Computed values

Ru(chd)(CO)3 adsorbed on Ru(10-15) precovered with 5.9 O per nm², 1.69 nm² cell, chd: 1,3-cyclohexadiene | r2SCAN+rVV10//rev-vdW-DF2 (remark: the same calculation in rev-vdW-DF2 missed its lab check on clean surfaces; a ligand is bound by another atom than usual; the layer rearranges into a higher form than its reference, and a lower one may exist; an adsorbed state may be short-lived; the search may have missed a lower arrangement of the layer) | E_ads (negative if bound) -3.02 eV
tungsten disulfide, W primary knock-on atom (PKA), 2H stacking, CN = 6 (S), 150-atom cell, 0 K, cell parameters from r2SCAN+rVV10, launched in the [-0.32 1 -0.68 -0.47] direction, 16° off the nearest bond, miss distance 0.7 Å from the S atom 2.3 Å in front, one MD trajectory, 18.8 eV PKA | r2SCAN molecular dynamics | number of sulfur vacancies remaining 0.00 | number of tungsten vacancies remaining 1 | number of displaced atoms remaining (interstitial, off-site or antisite) 1 | number of same-species replacements 0.00 | final distance of the primary recoil atom from its original lattice site 3.0 angstrom
Pd2 cluster adsorbed on the bare (100) surface of distorted cubic TaN, lowest-lying isomer found, unreacted with the support | GGA-PBEsol (remark: the same calculation in r2SCAN+rVV10 missed its lab check; a soft, vacancy-free slab, unlike the real crystal) | E_b/n relative to isolated adatoms (positive = attractive) 0.24 eV | detachment energy of one atom to an isolated adatom 0.49 eV | formation energy per atom relative to the bulk metal 0.85 eV | binding energy per atom relative to free atoms (positive = bound) 3.60 eV
amorphous Ga-Zn oxide (Ga:Zn = 1:1), O atom (bonded to 1 Ga and 2 Zn at 1.82 to 1.91 Å) (the lower in coupling of 2 such), defect-free, quenched sample 7 | r2SCAN with semicore states (remark: such values missed their lab check; a learned potential made the glass; the sign means little, as η is near 1) | C_Q (e²qQ/h) of ¹⁷O -5.13 MHz
AlTi2N (space group P63/mmc, #194), MAX phase, (10-10)[-12-10] shear, other stresses relaxed | RPBE (remark: the same calculation in r2SCAN missed its lab check) | theoretical strength in shear τ_th (first local maximum of the Cauchy stress) 19.9 GPa
cubic Y2O3 (space group Ia-3), Zn on Y's site, on the Y site with 6 O neighbours at a mean 2.28 Å, net spin 0 μB at charge -1 and 1 μB at charge -2 | HISS (remark: it has rearranged away from the named sites; one charge is never the lowest (negative U); one vibration describes it poorly; from an extrapolated curve; such barriers missed their lab check, and real ones can be far lower) | classical activation energy for electron capture at charge -1, from the CC diagram 0.38 eV | Marcus barrier for electron capture in charge state -1 0.38 eV
entrance-channel complex of the gas-phase abstraction reaction Sc(N(CH3)2)3 + Cl -> Sc(CH3NCH2)(N(CH3)2)2 + HCl, doublet state | PW6B95-D3(BJ)//ωB97X-D3(BJ) (remark: not checked against measurements) | relative enthalpy ΔH at 298 K (isolated reactants taken as zero) -323.3 kJ/mol
O vacancy near the interface in ZrO2/SiO2/Si(001), 0.1 Å into the amorphous ZrO2 from interface 3, the second interface of SiO2 with ZrO2, at a site bonded to 1 Si + 2 Zr, Fermi level at the VBM of Si, against O2 molecules | r²SCAN (remark: one site in one model; a lower structure may be missing; not checked against measurements) | defect formation energy E_f for q = +2 5.75 eV
zircon (ZrSiO4), N_O-N_O associate, charge -1, spin 1/2, about C1 symmetry, nucleus: N with 1 Si at 1.71 Å and 2 Zr at 2.16 to 2.26 Å, part of the defect and with the most spin | HSE (remark: this charge is never the stable one) | a_iso(¹⁴N) 22.1 MHz | nitrogen-14 anisotropic hyperfine parameter (A∥ − a)/2 35.4 MHz | C_Q(¹⁴N) 5.46 MHz | EFG asymmetry parameter η 0.27 | atomic spin population (Voronoi partitioning) 0.783 electrons | PAW-sphere s spin population of the atom 0.017 electrons
amorphous Zn2SiO4, reaction Si-O + H2 → Si-H + H-O of one molecule with one Si-O bond, at one 1.62 Å bond picked for a low transition state, with the attacked Si bonded to 4 O, and the leaving O to 1 Si and 2 Zn at angles of 120° and 141° to the bond, with the molecule beside it, before it reacts | r2SCAN+rVV10 (remark: a learned potential made the glass) | interatomic distance from the attacked Si center to the leaving-group O 1.62 angstrom | interatomic distance from the attacked Si center to the attacking H of the reacting molecule 2.65 angstrom | attacking hydrogen–transferred hydrogen separation 0.75 angstrom | distance d(O–H) between the leaving and transferred atoms 3.02 angstrom
the reactant complex of the gas-phase abstraction Co(tmeda)Cl2 + Cl → Co(CH3N(CH3)CH2CHN(CH3)CH3)Cl2 + HCl, triplet; tmeda: tetramethylethylenediamine | PW6B95-D3(BJ)//ωB97X-D3(BJ) (remark: not checked against measurements) | relative enthalpy ΔH at 298 K (isolated reactants taken as zero) -112.0 kJ/mol
titanium trialuminide (space group I4/mmm, #139), D0₂₂, [110] uniaxial-stress tension (transverse and shear stresses zero) | r²SCAN | initial modulus of elasticity 282 GPa
amorphous ternary oxide containing gallium and zinc in a mole ratio of 2 to 1, Zn atom (bonded to 3 O; 3.15 Å from the defect) at an O vacancy (charge 0; the missing O was bonded to 2 Ga and 1 Zn; nearest metals Ga at 1.5 Å, Ga at 1.7 Å, Zn at 2.6 Å, Zn at 3.2 Å and Ga at 3.6 Å) | HSE06 on r2SCAN geometries (remark: such values missed their lab check; a learned potential made the glass) | ⁶⁷Zn C_Q 52.8 MHz
beta-Ga2O3 (space group C2/m), Se on O's site, on the O site with 4 Ga neighbours at a mean 2.01 Å, net spin 1 μB at charge +5 and 0 μB at charge +4 | HISS (remark: it has rearranged away from the named sites; one charge is never the lowest (negative U); an unsure charge correction; such values missed their lab check) | photoluminescence linewidth at 0 K for recombination of a conduction-band electron with the defect in charge state +5 0.62 eV
fluorinated (111) facet of bixbyite In2O3 carrying 3.4 F per square nanometre, ligand transfer F* + HBr → Br* + HF, which hands Br to a top In atom (originally bonded to 3 O and 3 F), 1.78 nm² slab cell | transition-state theory on HSE06-D3(BJ)//r2SCAN+rVV10 (remark: r2SCAN+rVV10 missed its lab check on barriers; a barrierless path may exist) | log10 of the rate in s⁻¹ at which a free site reacts over the barrier with the gas at 1 Torr, 150 °C 0.6 | log10 of the rate in s⁻¹ at which a free site reacts over the barrier with the gas at 1 Torr, 250 °C 0.9 | log10 of the rate in s⁻¹ at which a free site reacts over the barrier with the gas at 1 Torr, 350 °C 1.1
bcc W Σ9 (114)[1-10] symmetrical tilt grain boundary containing Al, substituted for W, areal solute concentration 4.69 atoms/nm² | PBEsol + spin-orbit coupling + Landauer transport (remark: the same calculation in r2SCAN missed its lab check on pure metals' clean boundaries; may not be converged) | change in specific resistance relative to the clean grain boundary 0.54 fΩ m² | area-normalized resistance 2.14 fΩ m² | average probability of electron reflection 63.4 % | Landauer–Büttiker conductance per unit area 0.2958 ×10¹⁵ S/m²
InGaZnO4 in the amorphous phase, O atom (bonded to 1 In, 1 Ga and 1 Zn; 2.23 Å from the defect) at an O vacancy with one H 4.0 Å away (charge -1; as H on metal; the missing O was bonded to 1 In, 1 Ga and 1 Zn; the metals nearest to the vacant site are Ga at 1.4 Å, In at 1.7 Å, Zn at 2.2 Å, Zn at 3.3 Å and In at 3.5 Å) | r²SCAN (remark: not checked against measurements; a learned potential made the glass; metals trap two of the electrons, and in HSE06 such forms are almost never as stable as charge +1; without the cell's charged background, about 0.2 eV higher per unit of positive charge; with the core hole its sign may differ) | O 1s binding energy shift without final-state effects, relative to the O average in the defect-free film -0.65 eV | change in the atom's initial-state O 1s binding energy on introducing the defect -0.20 eV
gaseous ZnEtPh, name: ethyl(phenyl)zinc | G0W0@ωB97X-D3(BJ)//ωB97X-D3(BJ) | binding energy of the occupied level numbered 1 from the HOMO, degenerate sets counted once 9.0 eV
clean AlN(10-10) surface, surface Al atom (bonded to 3 N, and to N of the adsorbate; level with the adsorbate-free surface's top heavy atom; Al-N 1.80 to 1.89 Å, Al-adsorbate N 2.00 Å; one of 3 alike) beside reacted Ta(NMe2)5 (split into C8H24N4Ta (on Al and N) and C2H6N (on Al)), areal coverage of 0.59 per square nanometer | r2SCAN ΔSCF on r2SCAN+rVV10 geometries (remark: its lab check passed, but had no case like this; its calibration, in a metal, may not carry over; other products may be lower) | Al 2p3/2 core ionization energy (relative to the vacuum level of the surface with no adsorbate, calibrated using one experimental peak) 77.69 eV
pristine NiAl(110), ordered monolayer of the carboxylic acid C19H38O2 (R-COOH → RCOO* + ½ H2, R = octadecyl), surface density 3.46 molecules per nm², 2 in each cell | optB88-vdW on rev-vdW-DF2 geometries (remark: not checked against measurements; noisy by about 0.05 eV) | substrate workfunction (WF) before SAM deposition 4.88 eV
wurtzite GaN (space group P63mc), P on N's site next to a vacancy of N, charge +3, Cs symmetry | HSE06 at r2SCAN's lattice | mean separation of the defect's phosphorus atom from 4 neighbouring gallium atoms 2.222 angstrom
Cl/Ge(100) at a coverage of 3.1 nm⁻² (substrate initially bare with p(2×2) buckled dimers), recoil ejection of GeCl from the surface, one run with GeCl recoiling as a unit at an initial 6.1 eV along the outward normal, bound to the surface by 3 Ge–Ge bonds, its Ge starting 2.03 Å below the uppermost atom, 1.28 nm² supercell at 0 K | r2SCAN molecular dynamics | ΔE_pot at 16.24 fs 0.74 eV | ΔE_pot at 33.82 fs 2.15 eV | ΔE_pot at 57.56 fs 3.14 eV | ΔE_pot at 82.61 fs 3.55 eV | ΔE_pot at 109.41 fs 3.90 eV | ΔE_pot at 145.13 fs 4.30 eV
InSb (F-43m) at a substitutional Mg doping level of 2.3×10²⁰ cm⁻³ (In-site dopant fraction x = 1.56%), periodic doping, neutral charge state, lattice vectors held at pristine r2SCAN+rVV10 values, SOC off | LAK on r2SCAN geometries (remark: not checked against measurements) | rms hole–impurity matrix element times supercell volume at momentum transfer 0.42 Å⁻¹, 0.18 eV from the band edge 27 eV Å³
hexagonal lanthana (space group P-3m1, #164), point defect Fe_La, M_tot = 5 μ_B at q = +4, M_tot = 4 μ_B at q = +3 | HISS (remark: the same atoms are lower as another defect; may be a broken-symmetry spin state; the host itself traps this carrier about as well; this method missed its lab check) | charge-state transition level (4+/3+) referenced to the VBM 0.42 eV | charge-state transition level (4+/3+) under the CBM 5.48 eV